Computed values

r²SCAN+rVV10 gives Rb3Ac3PuS8 (space group R-3m) a magnetisation of 0.093 T.
r²SCAN+rVV10 predicts that C13H8Br2ClNO (space group P-1) has a hole mass (at 20° from [1−10]) of 4.1 m_e, a hole mass (at 9° from [110]) of 8.7 m_e and a hole mass (at 16° from the normal to the ab plane) of 18 m_e.
r2SCAN meta-GGA predicts that monoclinic Sc2AlGe2 (space group C2/m) has an absorption of a small sphere in water (400 to 700 nm) of 12 μm²/μm³ and an absorption of a small sphere in water (700 to 1350 nm) of 4.7 μm²/μm³.
r2SCAN meta-GGA predicts that tetragonal LaPtAlGe2 (space group I4mm) has a states at the Fermi level per eV per atom of its element (La 5d) of 0.33, a states at the Fermi level per eV per atom of its element (La 4f) of 0.13, a states at the Fermi level per eV per atom of its element (Pt 5d) of 0.26, a states at the Fermi level per eV per atom of its element (Al 3p) of 0.27, a states at the Fermi level per eV per atom of its element (Ge 4s) of 0.076 and a states at the Fermi level per eV per atom of its element (Ge 4p) of 0.31.